DFT results

amorphous oxide with a metal composition of In:Ga:Zn = 1:1:2, Ga atom (bonded to 4 O; 3.83 Å from the defect) at interstitial H (charge -1; as a hydroxyl; nearest metals Ga at 2.4 Å, In at 2.7 Å, In at 2.8 Å, Zn at 3.0 Å and In at 3.0 Å); LAK on r2SCAN geometries (remark: such values missed their lab check; a learned potential made the glass; it may ionize in a larger cell; metals trap two of the electrons, and in HSE06 such forms are almost never as stable as charge +1; includes a lasting rearrangement of the glass); ⁷¹Ga NMR quadrupolar coupling parameter C_Q -10.7 MHz
reaction EtCpH* → (EtCp)* + H* on Al/Ni-terminated NiAl(110), EtCpH: 1-ethylcyclopentadiene; RPBE//rev-vdW-DF2; transition-state energy referenced to the vapour-phase reactant 1.04 eV
SrTiO3 in non-crystalline form, reaction Sr-O + H2O → Sr-OH + H-O of one molecule with one Sr-O bond, at one 2.59 Å bond picked as typical, with the attacked Sr bonded to 7 O, and the leaving O to 1 Ti and 3 Sr at angles of 89°, 97° and 110° to the bond, in the product; r2SCAN+rVV10 (remark: a learned potential made the glass; other bonds change too; the attacked bond doesn't fully break); Sr···O separation of the attacked centre and the leaving atom 2.91 Å; distance from the molecule-derived O to the attacked Sr site 2.80 Å; interatomic distance between the reacting molecule's O and the migrating H 1.58 Å; distance between the leaving O and the transferred H 1.02 Å
gas-phase dissociative attachment (e + Si(SiH3)F2 → SiH3 + SiF2⁻); PBE0-D3(BJ)//ωB97X-D3(BJ) (remark: not checked against measurements); thermochemical threshold at 0 K 0.91 eV
α-quartz SiO2 (space group P3221), C on O's site next to P on Si's site, charge +1, spin 1, about C1 symmetry, nucleus: O with 1 P at 1.53 Å and 1 Si at 1.68 Å, 2.66 Å from the atom with the most spin; PBEsol on HSE06 geometries; ¹⁷O hyperfine coupling (A_xx + A_yy + A_zz)/3 -7.82 MHz; ¹⁷O axial hyperfine parameter b with A∥ = a + 2b -4.57 MHz; ¹⁷O C_Q -6.75 MHz; Voronoi spin population of the atom 0.063 electrons
uncovered (111) face of copper, Cl atom (in ClMoO2; bonded to Mo) of the adsorbed product of the step MoO2Cl2 → MoO2Cl* + Cl*, at a coverage of 1.14/nm²; PBEsol ΔSCF on r2SCAN+rVV10 geometries (remark: its lab check passed, but had no case like this; the product may have lower forms); Cl 2p3/2 binding energy (referenced to the Fermi level, calibrated to one measured line) 198.53 eV
Pca2₁ Hf0.5Zr0.5O2 with 6.25% La on cation sites, compensated by vacancies on 1.56% of O sites, (111)-oriented film, ε = +1% (biaxial), one Hf15Zr15La2O63 special quasirandom structure, monodomain, x1 along the long cell axis, x3 along P referenced to fluorite; DFT (PBEsol) (remark: not checked against measurements); out-of-plane d33,f of a substrate-clamped film -2.34 pm/V
am-InGaZnO4, O atom (neighbours Ga at 1.86 Å (which has 4 O), Zn at 1.95 Å (4 O), In at 2.13 Å (6 O); 1.99 Å from the defect) at an O vacancy (charge +2; the missing O was bonded to 2 Ga and 1 Zn; nearest metals Ga at 2.1 Å, Zn at 2.2 Å, Ga at 2.6 Å, Zn at 3.0 Å and In at 3.2 Å); r2SCAN with half a core hole (remark: such values missed their lab check; a learned potential made the glass); defect-induced shift of the same atom's O K-edge onset 0.38 eV; defect-induced shift of the same atom's O K-edge absorption centroid 0.05 eV
ZrSi2 (space group Cmcm, no. 63), oxygen atoms inserted at random interstitial positions, 2.9 defects per 100 lattice sites; LDA on PBEsol geometries; density of states at the Fermi level 0.25 states/(eV atom)
interstitial oxygen in amorphous indium gallium zinc oxide (In:Ga:Zn = 2:1:3), at a site where it rests at charge 0 as a peroxide ion, with O bonded to Zn at 1.95 Å, Zn at 2.13 Å, In at 2.24 Å, and O bonded to Zn at 2.02 Å, Ga at 2.16 Å, Zn at 2.47 Å; DD-PBE0 (remark: a learned potential made the glass; not checked against measurements, and a related check on crystals missed; a single hole may be bound too weakly; one site in one model; includes a lasting rearrangement of the glass; a lower form of another sort isn't counted); effective Hubbard correlation energy U of the defect -1.33 eV
CC(O)CHC(C)O on Rh(211); r2SCAN+rVV10//rev-vdW-DF2 (remark: the same calculation in rev-vdW-DF2 missed its lab check; the slab's lower magnetic state isn't used); E_form (ref. CH4(g), H2O(g), H2(g)) 6.28 eV
dissociative electron attachment to gas-phase InH3(py) yielding H⁻ and InH2(py), py: pyridine; ωB97M-V//ωB97X-D3(BJ) (remark: not checked against measurements); thermochemical threshold at 0 K 2.41 eV